Calculated properties

NH2/NH-terminated amorphous Si3N4 (4.3 NH2/nm², 4.3 NH/nm²), reaction N-H* + HfCp2Cl2 → N-Hf(C5H5)2Cl* + HCl (HfCp2Cl2 = dichlorobis(cyclopentadienyl)hafnium), surface cell area 1.16 nm², p = 10 Pa
functional: transition-state theory on HSE06-D3(BJ)//r2SCAN+rVV10
remark: r2SCAN+rVV10 missed its lab check on sticking probabilities; its edge-sharing tetrahedra may be unusually reactive; one patch of a glass that a learned potential made; the adsorbed and transition states count from slightly different forms of the surface; the slab has a lower form
Arrhenius activation energy of the surface reaction starting from the adsorbed state at 250 °C: 0.84 eV
log10(k/s⁻¹) from the adsorbed state at 250 °C: 3.4

OH-terminated amorphous SiO2 (4.1 OH nm⁻²), reaction Ru(acac)2(CO)2 → Ru(acac)2(CO)* + CO (Ru(acac)2(CO)2 = bis(acetylacetonato)dicarbonylruthenium) at a full inhibitor layer of acetic acid (bound by AcOH + OH* → C2H3O2* + H2O; 3.4 per nm²), surface cell area 1.45 nm², p = 10 Pa
functional: transition-state theory on HSE06-D3(BJ)//r2SCAN+rVV10
remark: not checked against measurements; an unconfirmed saddle; crowded by its periodic images; one patch of a glass that a learned potential made; the slab has a lower form; with estimated vibrations
Arrhenius activation energy of the surface reaction starting from the adsorbed state at 250 °C: 2.01 eV
log10(k/s⁻¹) from the adsorbed state at 250 °C: -8.3

OH-terminated amorphous Al2O3 (7.2 OH nm⁻²), reaction [C4H9O3P]H* + MoO2Cl2 → [C4H9O3P]MoOCl2(OH)* at a full inhibitor layer of butylphosphonic acid (bound by BuPO3H2 + OH* → PC4H10O3* + H2O; 5.4 per nm²), surface cell area 1.11 nm², p = 10 Pa
functional: transition-state theory on r2SCAN+rVV10
remark: not checked against measurements; an unconfirmed saddle; one patch of a glass that a learned potential made; the reference layer relaxed to a lower form; the slab has a lower form; with estimated vibrations
Arrhenius activation energy of the surface reaction starting from the adsorbed state at 400 °C: 1.28 eV
log10 of the forward prefactor in s⁻¹ at 400 °C, with the adsorbed state as the initial state: 12.4
log10(k/s⁻¹) from the adsorbed state at 400 °C: 2.8
log10(k_−1/s⁻¹) for the reverse step at 400 °C: 6.2
base-10 logarithm of the per-site forward rate in s⁻¹ at 400 °C, assuming no reverse reaction: -7.2

clean Ru(0001), reaction Ru(PhEt)(Et-chd) → Ru(PhEt)* + Et-chd* (Ru(PhEt)(Et-chd) = (1-ethyl-1,4-cyclohexadiene)(ethylbenzene)ruthenium) at a full inhibitor layer of (dimethylamino)trimethylsilane (bound by SiMe3(NMe2) → SiC5H14N* + ½ H2; 1.9 per nm²), surface cell area 1.57 nm², p = 10 Pa
functional: transition-state theory on rev-vdW-DF2//r2SCAN+rVV10
remark: not checked against measurements; from a constrained structure, not a true saddle; the inhibitors move aside, over an unknown barrier; with estimated vibrations
Arrhenius activation energy of the surface reaction starting from the adsorbed state at 250 °C: 2.43 eV
log10(k/s⁻¹) from the adsorbed state at 250 °C: -8.4
log10 of the reaction probability per surface collision at 250 °C: -26.7

clean Cu(111), reaction Ru(tmm)(CO)3 → Ru(tmm)(CO)2* + CO* (Ru(tmm)(CO)3 = tricarbonyl(trimethylenemethane)ruthenium) at a full inhibitor layer of benzotriazole (bound by benzotriazole → C6H4N3* + ½ H2; 4.7 per nm²), surface cell area 1.48 nm², p = 10 Pa
functional: transition-state theory on r2SCAN+rVV10
remark: not checked against measurements; a surface atom is drawn up, over an unknown barrier; from a constrained structure, not a true saddle; with estimated vibrations
Arrhenius activation energy of the surface reaction starting from the adsorbed state at 250 °C: 3.07 eV
log10 of the forward prefactor in s⁻¹ at 250 °C, with the adsorbed state as the initial state: 13.0
log10(k/s⁻¹) from the adsorbed state at 250 °C: -16.6
log10 of the reaction probability per surface collision at 250 °C: -30.8

clean W(110), reaction [C2H3O2]* + Mo(CO)6 → [C2H3O2]Mo(CO)5* + CO at a full inhibitor layer of acetic acid (bound by AcOH → C2H3O2* + ½ H2; 7.4 per nm²), less one molecule per cell,, surface cell area 1.48 nm², p = 10 Pa
functional: transition-state theory on r2SCAN+rVV10
remark: not checked against measurements; a lower path may exist; with estimated vibrations
Arrhenius activation energy of the surface reaction starting from the adsorbed state at 250 °C: 1.96 eV
log10 of the forward prefactor in s⁻¹ at 250 °C, with the adsorbed state as the initial state: 10.0
log10(k/s⁻¹) from the adsorbed state at 250 °C: -8.9
log10(k_−1/s⁻¹) for the reverse step at 250 °C: 3.8
log10 of the reaction probability per surface collision at 250 °C: -22.9

pristine (100) surface of TiN, reaction [C4H9S]* + W(CO)6 → [C4H9S]W(CO)5* + CO at a full inhibitor layer of butanethiol (bound by BuSH → C4H9S* + ½ H2; 5.6 per nm²), surface cell area 1.78 nm², p = 10 Pa
functional: transition-state theory on optB88-vdW//r2SCAN+rVV10
remark: not checked against measurements; from a constrained structure, not a true saddle; its electronic state is in doubt; the reference layer relaxed to a lower form; with estimated vibrations
Arrhenius activation energy of the surface reaction starting from the adsorbed state at 250 °C: 5.18 eV
log10(k/s⁻¹) from the adsorbed state at 250 °C: -39.2

OH-terminated amorphous HfO2 (6.7 OH nm⁻²), reaction O-H* + HfCl4 → O-HfCl3* + HCl at a full inhibitor layer of butanethiol (bound by BuSH + OH* → C4H9S* + H2O; 3.3 per nm²), less one molecule per cell,, surface cell area 1.19 nm², p = 10 Pa
functional: transition-state theory on ωB97M-V//r2SCAN+rVV10
remark: not checked against measurements; an unconfirmed saddle; one patch of a glass that a learned potential made; with estimated vibrations
Arrhenius activation energy of the surface reaction starting from the adsorbed state at 250 °C: 0.89 eV
log10(k/s⁻¹) from the adsorbed state at 250 °C: 4.5
log10(k_−1/s⁻¹) for the reverse step at 250 °C: 8.6
log10 of the reaction probability per surface collision at 250 °C: 0.0